Within r²SCAN, a neutral aluminum interstitial in Al4 Si1 Sr2 Zn3 (space group P-4m2) (30-atom cell) is found to have a density of states within about 0.4 eV of the Fermi level of 0.296 states/eV per atom. Within LAK, Zr3Ti3CoSe2 (space group P-62m) (remark: doubtful: it includes the strain energy of another functional's geometry) is found to have a formation energy of -0.64 eV per atom. Nb3 Ti1 (space group P4/mmm) was studied in r²SCAN, where its lattice constant a equals 4.648 Å and its lattice constant c equals 3.281 Å. Within HSE06+D3, a sheet of VPt3S4Se4 (space group Pm) (2 layers) is found to have a cleavage energy of 0.36 J/m². A neutral cadmium antisite on the nickel site in Cd1 F6 Ni1 (space group R-3) (32-atom cell) was studied in HSE06, where its computed widest gap near the Fermi level equals 1.794 eV, its computed gap between filled and empty levels equals 1.703 eV, its net spin moment of the cell equals 2 μB and its largest spin moment on one atom equals 0.313 μB. Within optB86b-vdW, Ga2 Mg5 Rh4 (001) (space group P-1) (22.4 Å film) (remark: doubtful: it includes the strain energy of another functional's geometry) is found to have a surface energy of 1.80 J/m². Within HISS, the (110) surface of Hf2PdCu (space group P4/mmm) (9.2 Å film) is found to have a computed band gap of 0.00 eV. Au1 P1 Sr1 (010) (space group Cmc21) (11.5 Å film) was studied in HSE12s, where its computed band gap equals 0.48 eV.